First-principles data

ZnCuAl4O8 (F-43m)
functional: mBEEF
net spin moment: 0.07 μ_B/atom